Calculated properties

Calculations on Mn2Ir5CuSi2 [Pbam, orthorhombic] with PBE yield a cell parameter a of 9.023 angstrom, a b lattice parameter of 9.077 angstrom and a length of lattice vector c of 3.520 angstrom.
With LDA, we obtain for NaLaTi2O6 (sodium lanthanum titanate) [P4/mmm, tetragonal] a cell parameter a of 3.818 angstrom, a length of lattice vector c of 7.737 angstrom, a calculated density of 5.206 g cm⁻³ and a mean distance to the closest neighbouring atom of 2.060 angstrom.
With PBEsol, we obtain for BaSrHfSnO6 [P42/mmc] a cell parameter a of 5.803 angstrom, a length of lattice vector c of 8.257 angstrom, a calculated density of 7.383 g cm⁻³, a mean distance to the closest neighbouring atom of 2.224 angstrom, a smallest first-neighbour distance of hafnium of 2.051 angstrom and a longest Hf bond length in the first coordination shell of 2.064 angstrom.
With LDA, we obtain for Li7TaO6 [R3, rhombohedral] a cell parameter a of 5.444 angstrom, a length of lattice vector c of 14.41 angstrom, a calculated density of 4.383 g cm⁻³ and a mean distance to the closest neighbouring atom of 1.886 angstrom.